Simulation summary

CdRb2Sb2Sr (space group P-4m2) / LDA / calculated direct band gap: 0.437 eV